When Zn-on-Hf substitutional defect near the amorphous HfO2/amorphous InGa3Zn2O8 heterointerface (1.0 Å into the amorphous HfO2 from interface 1, at a site bonded to 5 O) is calculated with HSE06 hybrid DFT (remark: one site in one model; involves a charge at which the stack's own anions bond to each other; not converged with the cell's size; this method missed its lab check), the Fermi level above the amorphous InGa3Zn2O8 VBM at which charge states 0 and -2 have equal formation energy is 2.01 eV, the (0/-2) charge transition level below the CBM of amorphous InGa3Zn2O8 is 0.85 eV, the Fermi level above the amorphous HfO2 VBM at which charge states 0 and -2 have equal formation energy is 1.46 eV and the (0/-2) charge transition level below the CBM of amorphous HfO2 is 4.09 eV.